formula; space group; case; method; remark; ħω_p of the lowest plasmon (most conductive polarisation or polarisation average) [eV]
Li13Mg3Pd5Ge5Te3; R3m; wavelength: 633, thickness: 10; PBEsol, for the best-conducting or the mean polarisation; -; 1.97
Li₃In₇; P6₃mc, #186; -; r2SCAN, for the best-conducting or the mean polarisation; -; 11.04
Sc3VO; P4/mmm; -; r2SCAN, for the best-conducting or the mean polarisation; above a zero of ε1 at 0.32 eV that is too damped to count; 8.42
CaLaO₂; Fd3̄m, #227; -; r2SCAN, for the best-conducting or the mean polarisation; -; 2.42
K₂AgAu₂; Immm, #71; wavelength: 633, thickness: 10; PBEsol, for the best-conducting or the mean polarisation; -; 6.43
Ge₂S₃; P6₃/mmc, #194; -; r2SCAN, for the best-conducting or the mean polarisation; -; 1.34
Lu5Zr2TiN8; C2/m; wavelength: 555, thickness: 200; PBEsol, for the best-conducting or the mean polarisation; -; 1.80
Li₃CaPt₂SnBi; P4̄m2, #115; -; r2SCAN, for the best-conducting or the mean polarisation; above a zero of ε1 at 1.82 eV that is too damped to count; 12.64
Sr₄TiTa₃O₁₂; P4/mmm, #123; -; r2SCAN, for the best-conducting or the mean polarisation; -; 2.08
Na₄NbO₄; P2/c, #13; -; r2SCAN, for the best-conducting or the mean polarisation; -; 1.81
Ac₄AsS₃; Cmmm, #65; -; r2SCAN, for the best-conducting or the mean polarisation; -; 2.10
Cs₂Cu₅NiSe₆; P4̄m2, #115; wavelength: 555, thickness: 200; r2SCAN, for the best-conducting or the mean polarisation; -; 2.13
Sr₅Zr₂Ti₂NbN₁₀; P4, #75; wavelength: 1550, thickness: 10; r2SCAN+rVV10, for the best-conducting or the mean polarisation; -; 1.01
MgZr₂N₃; I4₁/amd, #141; -; r2SCAN, for the best-conducting or the mean polarisation; -; 1.88
ZnAl₅; P6₃/mmc, #194; wavelength: 633, thickness: 10; PBEsol, for the best-conducting or the mean polarisation; -; 15.19
Ca8Mg2NiPt; Imm2; wavelength: 633, thickness: 10; r2SCAN, for the best-conducting or the mean polarisation; -; 9.72
PbLuMn₂Te₈; Amm2, #38; -; r2SCAN+rVV10, for the best-conducting or the mean polarisation; -; 1.93
SrPr3Te4; Pm-3m; -; r2SCAN, for the best-conducting or the mean polarisation; -; 1.92
NaCaCu₂O₄; I4/mmm, #139; -; r2SCAN, for the best-conducting or the mean polarisation; above a zero of ε1 at 1.89 eV that is too damped to count; 2.98
C10H2F3; Amm2; -; r2SCAN, for the best-conducting or the mean polarisation; -; 2.20
Li3Al2Ge3; P63/mcm; -; r2SCAN, for the best-conducting or the mean polarisation; -; 14.97
BaCaNb2O6; Pmn21; -; r2SCAN, for the best-conducting or the mean polarisation; -; 2.10
Nb₃W₂Mo₄; P3̄m1, #164; -; r2SCAN, for the best-conducting or the mean polarisation; above a zero of ε1 at 2.28 eV that is too damped to count; 10.97
CaAu2Si2; I4/mmm; -; r2SCAN, for the best-conducting or the mean polarisation; above a zero of ε1 at 2.22 eV that is too damped to count; 14.40